First-principles data

Calculations on a Zn atom (bonded to 4 O; 3.81 Å from the defect) at interstitial H (charge +1; as a hydroxyl; nearest metals Ga at 2.5 Å, In at 2.7 Å, Zn at 3.0 Å, In at 3.2 Å and Ga at 3.6 Å) in amorphous InGaZnO4 cooled from the melt at 270 K/ps with LAK on r2SCAN geometries (remark: such values missed their lab check; a learned potential made the glass) yield a C_Q (e²qQ/h) of ⁶⁷Zn of -23.5 MHz.